DFT results

formula  symmetry  theory  result  experiment
NiSc2S  Cmcm  r²SCAN  density ρ 4.37 g/cc; formation energy with respect to competing phases 24 meV per atom; cohesive energy per atom 5.19 eV/atom; DOS at E_F 0.79 per eV per atom  -
MgRh2P  Pnma  r²SCAN  density ρ 7.60 g/cc; formation energy with respect to competing phases -5 meV per atom; cohesive energy per atom 4.77 eV/atom; DOS at E_F 0.37 per eV per atom  -
AlHf4C2  Cmcm  r2SCAN+rVV10  density ρ 11.46 g/cc; formation energy with respect to competing phases 70 meV per atom; cohesive energy per atom 7.35 eV/atom; DOS at E_F 0.39 per eV per atom  -
U2BiON  I-4m2  r²SCAN  density ρ 11.99 g/cc; formation energy with respect to competing phases -7 meV per atom; cohesive energy per atom 6.09 eV/atom; DOS at E_F 0.51 per eV per atom  -
TiNbB4  Immm  r²SCAN  density ρ 5.73 g/cc; formation energy with respect to competing phases -3 meV per atom; cohesive energy per atom 6.93 eV/atom; DOS at E_F 0.24 per eV per atom  -
Al2Mo3Nb3  R32  revTPSS  density ρ 8.03 g/cc; DOS at E_F 0.97 per eV per atom  -
AlPd2La2  C2/c  r²SCAN  density ρ 7.40 g/cc; formation energy with respect to competing phases 16 meV per atom; cohesive energy per atom 4.76 eV/atom; DOS at E_F 0.64 per eV per atom  -
OsBaB  P4/nmm  vdW-DF3-opt2  density ρ 7.25 g/cc; formation energy with respect to competing phases 60 meV per atom; DOS at E_F 1.14 per eV per atom  -
V7Li4O12  P-1  r2SCAN+U  density ρ 4.39 g/cc; formation energy with respect to competing phases 19 meV per atom  -
Ga2BaAs2  P2/m  r²SCAN  density ρ 5.44 g/cc; formation energy with respect to competing phases 22 meV per atom; cohesive energy per atom 3.47 eV/atom  Ga2BaAs2 (phase not stated): density 5.53 g/cm³ (200 K, calculated from X-ray cell)
VSmO3  Pnma  r2SCAN+U  density ρ 7.12 g/cc; formation energy with respect to competing phases -90 meV per atom  density 7.03 g/cm³ (perovskite, from unit-cell volume)
Zr4BaTe8  P-3m1  r2SCAN+rVV10  density ρ 5.32 g/cc; formation energy with respect to competing phases 48 meV per atom; cohesive energy per atom 4.74 eV/atom; DOS at E_F 0.41 per eV per atom  -